First-principles data

We ran ωB97X-D3(BJ) on gaseous PdI2 (name: palladium diiodide) and found that its distance from central Pd to ligand I is 2.448 Å and its bond angle ∠(I–Pd–I) is 85 deg.